## monoclinic ZrO2 (P21/c), C on O's site next to Hf on Zr's site, charge +1, spin 1/2, on the O site with 3 Zr at a mean 2.09 Å, about C1 symmetry, nucleus: C with 1 O at 1.44 Å, 1 Zr at 2.15 Å and 1 Hf at 2.22 Å, part of the defect and with the most spin
HSE06 hybrid DFT results
¹³C Fermi contact term a: 83.1 MHz
¹³C anisotropic hyperfine parameter b (A∥ = a + 2b): 62.5 MHz
site spin magnetisation (Voronoi-cell integration): 0.707 electrons
s contribution to the site's PAW-sphere spin magnetisation: 0.023 electrons
integrated p spin density inside the atomic PAW sphere: 0.339 electrons